DFT results

Task: estimate the DFT-LDA result for the (101) surface of NbNiSi (P42/mmc) (13.2 Å film) (remark: doubtful: it includes the strain energy of another functional's geometry).
Answer: surface energy per unit area 1.8 J/m2

Q: What does DFT-LDA give for W2Mo2S5Se3 (Cm)?
A: The calculated direct gap E_g,dir is 1.507 eV.

Task: estimate the DFT (PBEsol) result for the ScY (11-20) surface (P-6m2, #187) (film 10.3 angstroms in thickness).
Answer: surface energy per unit area 1.2 J/m2

As measured, AlAs (F-43m) has a formation enthalpy of -27.8 kcal/mol, or -0.603 eV/atom (298 K).
Q: What does MS2 give for zinc-blende AlAs (remark: doubtful: it includes the strain energy of another functional's geometry)?
A: The E_f is -0.6 eV/atom.

In experiments on SnS2 (P-3m1), the ionisation energy is 6.44 eV (single crystal, 300 K, slight surface contamination, possible band bending, XPS).
Q: What does PBE+D3 give for a 2D sheet of 2H-SnS2 (layer count 1)?
A: The E_vac − E_VBM is 7.1 eV.

Q: What does EAM (force field) give for the (11-20) surface of Co6Cu (R-3m) (3.7 Å film)?
A: The surface energy per unit area is 2.2 J/m2.

Task: estimate the DFT (PBEsol) result for HfSnGe4Si2O16 (Cm).
Answer: mean atomic volume 10 Å^3/atom

Task: estimate the WC result for AlIn3SbP3 (Pmm2, #25) (remark: doubtful: it includes the strain energy of another functional's geometry).
Answer: alloy formation enthalpy from the Pmm2 parent compounds In3AlP4 and In3AlSb4 42.51 meV atom⁻¹

Q: What does DFT (PBEsol) give for the (111) surface of Co (Fm-3m) (10.0 Å film) (remark: doubtful)?
A: The density of electronic states g(E) within roughly 0.2 eV on either side of the Fermi level is 2.353 states/eV per atom.

Q: What does BLYP give for La4PbSrO8 (Amm2, #38)?
A: The electron effective mass is 1.94 m0.

Experiment gives Pd (Fm-3m) a shear modulus of 46.15 GPa (cubic, 298 K), a Young's modulus of 117 GPa (99.5% purity), a C11 of 224.5 GPa (single crystal), a C12 of 177.1 GPa (single crystal, 293 K, ultrasonic), a C44 of 70.77 GPa (single crystal, 220 K) and a Poisson's ratio of 0.39 (fcc, 298 K, annealed).
Task: estimate the SevenNet-l3i5 (machine-learned potential) result for Pd (Fm-3m, #225).
Answer: Voigt–Reuss–Hill shear modulus 53.12 GPa, Young's modulus (Voigt–Reuss–Hill average) 144.0 GPa, elastic modulus C11 204.0 GPa, elastic modulus C12 147.3 GPa, elastic modulus C44 80.80 GPa and Voigt-Reuss-Hill Poisson ratio ν_VRH 0.355

Q: What does rev-vdW-DF2 give for a 2D sheet of CrWO6 (P4/n, #85) (layer count 1)?
A: The electron affinity (EA) is 8.6 eV.

Task: estimate the PBE+D3(BJ) result for InSbSeTe2 (R3m, #160).
Answer: unit cell dimension a 4.175 Å, unit-cell parameter c 28.53 Å, crystallographic density D_x 6.602 g/cm3, average nearest-neighbor distance 2.893 Å and average spacing between adjacent layers 9.509 Å

Task: estimate the PBE+D3(BJ) result for WNbS4 (R3m, #160).
Answer: unit cell dimension a 3.228 Å and unit-cell parameter c 35.45 Å

In experiments on bulk NiLaSi (I41md), the band gap is 0 eV (a metal, no gap).
Task: estimate the DFT (PBEsol) result for the NiLaSi (110) surface (I4_1md, #109) (film 7.3 angstroms in thickness).
Answer: calculated E_g 0.0 eV

Q: What does DFT (PBEsol) give for the Au2Mn (110) surface (I4/mmm, #139) (film 7.1 angstroms in thickness)?
A: The density of electronic states g(E) within roughly 0.2 eV on either side of the Fermi level is 0.519 states/eV per atom, the electron spin polarization in an energy window around E_F is -30.13 % and the largest local spin magnetic moment μ_spin is 3.889 μ_B.